Ca₂EuSbO₆ [Pc]; r2SCAN; per-atom electron population of the occupied Sb(5p) states: 1.0; occupied Sb 5p band centre relative to the VBM: -4.08 eV; per-atom electron population of the occupied O(2p) states: 5.1; occupied O 2p band centre relative to the VBM: -1.80 eV
Ba₄PtI₄ [C2/m]; r2SCAN+rVV10; per-atom electron population of the occupied Ba(5p) states: 6.0; occupied Ba 5p band centre relative to the VBM: -14.72 eV; per-atom electron population of the occupied Pt(5d) states: 9.5; occupied Pt 5d band centre relative to the VBM: -3.08 eV; per-atom electron population of the occupied I(5p) states: 5.7; occupied I 5p band centre relative to the VBM: -4.72 eV
Ca₅Ge₂Sb [I4/mcm]; r2SCAN; per-atom electron population of the occupied Sb(5p) states: 4.9; occupied Sb 5p band centre relative to the VBM: -2.54 eV
CrAs₂F [P1̄]; r2SCAN; per-atom electron population of the occupied F(2p) states: 5.6; fluorine 2p band centre (filled states only, Fermi level at zero): -6.75 eV
Na₃NpSb₂Te₆ [C2/m]; r2SCAN+rVV10; per-atom electron population of the occupied Np(6d) states: 2.0; per-atom electron population of the occupied Np(5f) states: 4.2; occupied Np 5f band centre relative to the VBM: -0.40 eV; per-atom electron population of the occupied Sb(5s) states: 2.0; occupied Sb 5s band centre relative to the VBM: -8.53 eV; per-atom electron population of the occupied Sb(5p) states: 2.6
LiAgCoF₆ [C2/c]; r2SCAN+U; per-atom electron population of the occupied Ag(4d) states: 9.3; occupied Ag 4d band centre relative to the VBM: -2.09 eV; per-atom electron population of the occupied Co(3d) states: 6.6; occupied Co 3d band centre relative to the VBM: -4.89 eV; per-atom electron population of the occupied F(2p) states: 5.7; occupied F 2p band centre relative to the VBM: -3.00 eV
Ag₃MnBr₂Cl₆ [P1̄]; r2SCAN+U+rVV10; per-atom electron population of the occupied Ag(4d) states: 9.7; silver 4d band centre (filled states only, Fermi level at zero): -3.10 eV; per-atom electron population of the occupied Mn(3d) states: 5.1; manganese 3d band centre (filled states only, Fermi level at zero): -4.31 eV; per-atom electron population of the occupied Br(4p) states: 5.4; bromine 4p band centre (filled states only, Fermi level at zero): -2.30 eV
CoIr₅Ga₄ [P4/mmm]; r2SCAN; per-atom electron population of the occupied Ga(4p) states: 2.2; gallium 4p band centre (filled states only, Fermi level at zero): -5.44 eV